Computed values

[PBEsol (partly with r2SCAN force constants) + T-matrix and Boltzmann transport] MgO (Fm-3m), C on O's site, neutral, 2 unpaired electrons, 1e20 defects/cm³ (remark: the same calculation in r2SCAN missed its lab check; leaves out scattering by the defect's spin or reorientation; the change in the bonds probably reaches beyond the atoms calculated): mean phonon-defect scattering rate from the force-constant change alone (2 THz) = 0.55 ns⁻¹, mean phonon-defect scattering rate from the force-constant change alone (3 THz) = 3.0 ns⁻¹, mean phonon-defect scattering rate from the force-constant change alone (4 THz) = 11 ns⁻¹, mean phonon-defect scattering rate from the force-constant change alone (6 THz) = 57 ns⁻¹, mean phonon-defect scattering rate from the force-constant change alone (8 THz) = 95 ns⁻¹, mean phonon-defect scattering rate from the force-constant change alone (12 THz) = 120 ns⁻¹
[PBEsol (partly with r2SCAN force constants) + T-matrix and Boltzmann transport] AlN, substitutional W on the Al site, charge +3, no free-carrier scattering, 1e20 defects/cm³ (remark: the same calculation in r2SCAN missed its lab check on dopants that give free carriers; the defect's scattering is probably a little low): mean phonon-defect scattering rate from the force-constant change alone (2 THz) = 0.64 ns⁻¹, mean phonon-defect scattering rate from the force-constant change alone (3 THz) = 3.3 ns⁻¹, mean phonon-defect scattering rate from the force-constant change alone (4 THz) = 10 ns⁻¹, mean phonon-defect scattering rate from the force-constant change alone (6 THz) = 54 ns⁻¹, mean phonon-defect scattering rate from the force-constant change alone (8 THz) = 100 ns⁻¹, mean phonon-defect scattering rate from the force-constant change alone (12 THz) = 160 ns⁻¹
[PBEsol (partly with r2SCAN force constants) + T-matrix and Boltzmann transport] zinc-blende GaAs (F-43m), Sb on Ga's site, charge +2, no free-carrier scattering, 1e20 defects/cm³ (remark: the same calculation in r2SCAN missed its lab check on dopants that give free carriers; the defect's scattering is probably a little low; the change in the bonds probably reaches beyond the atoms calculated; from a small supercell, whose images affect the defect strongly): mean phonon-defect scattering rate from the force-constant change alone (0.5 THz) = 0.0063 ns⁻¹, mean phonon-defect scattering rate from the force-constant change alone (1 THz) = 0.12 ns⁻¹, mean phonon-defect scattering rate from the force-constant change alone (1.5 THz) = 1.4 ns⁻¹, mean phonon-defect scattering rate from the force-constant change alone (2 THz) = 26 ns⁻¹, mean phonon-defect scattering rate from the force-constant change alone (3 THz) = 15 ns⁻¹, mean phonon-defect scattering rate from the force-constant change alone (4 THz) = 3.4 ns⁻¹
[r2SCAN + T-matrix and Boltzmann transport] InAs, substitutional Fe on the In site, neutral, 5 unpaired electrons, 1e20 defects/cm³ (remark: this method missed its lab check; leaves out scattering by the defect's spin or reorientation; the host's gap nearly or wholly closes in this functional): mean phonon-defect scattering rate from the force-constant change alone (0.5 THz) = 0.031 ns⁻¹, mean phonon-defect scattering rate from the force-constant change alone (1 THz) = 0.89 ns⁻¹, mean phonon-defect scattering rate from the force-constant change alone (1.5 THz) = 12 ns⁻¹, mean phonon-defect scattering rate from the force-constant change alone (2 THz) = 33 ns⁻¹
[r2SCAN + T-matrix and Boltzmann transport] ZnO, substitutional Ge on the Zn site, charge +2, no free-carrier scattering, 1e20 defects/cm³ (remark: this method missed its lab check on dopants that give free carriers; the defect's scattering is probably a little low): mean phonon-defect scattering rate from the force-constant change alone (1.5 THz) = 1.3 ns⁻¹, mean phonon-defect scattering rate from the force-constant change alone (2 THz) = 4.4 ns⁻¹, mean phonon-defect scattering rate from the force-constant change alone (3 THz) = 42 ns⁻¹, mean phonon-defect scattering rate from the force-constant change alone (4 THz) = 51 ns⁻¹
[PBEsol (partly with r2SCAN force constants) + T-matrix and Boltzmann transport] 4H-SiC (P63mc, hexagonal), substitutional Ru on the Si site, 4H polytype, hexagonal (h) Si site, neutral, 1e20 defects/cm³ (remark: the same calculation in r2SCAN missed its lab check; from a small supercell, whose images affect the defect strongly): mean phonon-defect scattering rate from the force-constant change alone (2 THz) = 0.078 ns⁻¹, mean phonon-defect scattering rate from the force-constant change alone (3 THz) = 0.44 ns⁻¹, mean phonon-defect scattering rate from the force-constant change alone (4 THz) = 1.7 ns⁻¹, mean phonon-defect scattering rate from the force-constant change alone (6 THz) = 37 ns⁻¹, mean phonon-defect scattering rate from the force-constant change alone (8 THz) = 110 ns⁻¹, mean phonon-defect scattering rate from the force-constant change alone (12 THz) = 60 ns⁻¹
[r2SCAN + T-matrix and Boltzmann transport] Si, Be on a lattice site, charge -2, no free-carrier scattering, 1e20 defects/cm³ (remark: this method missed its lab check on dopants that give free carriers): mean phonon-defect scattering rate from the force-constant change alone (1 THz) = 0.019 ns⁻¹, mean phonon-defect scattering rate from the force-constant change alone (1.5 THz) = 0.10 ns⁻¹, mean phonon-defect scattering rate from the force-constant change alone (2 THz) = 0.34 ns⁻¹, mean phonon-defect scattering rate from the force-constant change alone (3 THz) = 2.9 ns⁻¹, mean phonon-defect scattering rate from the force-constant change alone (4 THz) = 22 ns⁻¹, mean phonon-defect scattering rate from the force-constant change alone (6 THz) = 27 ns⁻¹
[PBEsol (partly with r2SCAN force constants) + T-matrix and Boltzmann transport] alpha-Ga2O3 (R-3c, rhombohedral), substitutional As on the Ga site, neutral, 1e20 defects/cm³ (remark: the same calculation in r2SCAN missed its lab check): mean phonon-defect scattering rate from the force-constant change alone (1.5 THz) = 0.99 ns⁻¹, mean phonon-defect scattering rate from the force-constant change alone (2 THz) = 3.6 ns⁻¹, mean phonon-defect scattering rate from the force-constant change alone (3 THz) = 46 ns⁻¹, mean phonon-defect scattering rate from the force-constant change alone (4 THz) = 64 ns⁻¹, mean phonon-defect scattering rate from the force-constant change alone (6 THz) = 20 ns⁻¹, mean phonon-defect scattering rate from the force-constant change alone (8 THz) = 64 ns⁻¹